Computed values

Q: What does HSE12s give for substitutional Hf on the Ti site in trigonal ScTiIr in P31m, no. 157 (site fraction 1/9)?
A: The DOS near E_F (about ±0.4 eV) is 0.765 states/eV per atom.

Q: What does DFT-r2SCAN give for orthorhombic Zr6NbRh5 in Immm, no. 71?
A: The formation energy per atom is -0.70 eV per atom.

Q: What does DFT-r2SCAN give for substitutional Lu on the Y site in tetragonal Y2Pt9Sb in P4/mmm, no. 123 (site fraction 1/4)?
A: The substitutional energy is -0.25 eV.

Q: What does LDA+U give for triclinic MgV4O10 in P-1, no. 2?
A: The highest spin magnetic moment among all atomic sites is 0.951 μB.

Task: estimate the DFT-HSE06 result for a neutral H interstitial in TlCdSbCl6 in P312 (27-atom cell) (remark: doubtful).
Answer: calculated largest energy gap near the Fermi level 2.005 eV

Q: What does DFT-PBEsol give for substitutional Si on the Ga site (9-fold site) in hexagonal Nb5Ga4 in P63/mcm, no. 193 (site fraction 1/16)?
A: The DOS near E_F (about ±0.4 eV) is 0.484 states/eV per atom.

Q: What does GAM give for the (10-10) face of trigonal CoAgAl2 in P-3m1, no. 164 (9.8 Å thick film) (remark: doubtful: it includes the strain energy of another functional's geometry)?
A: The surface energy σ is 1.66 J/m^2.

Q: What does DFT-r2SCAN give for wurtzite gallium nitride in P63mc, no. 186?
A: The calculated largest energy gap near the Fermi level is 2.306 eV and the calculated occupied-unoccupied gap is 2.306 eV.
Experimentally, GaN (P63mc) has a band gap of 3.5 eV (bulk).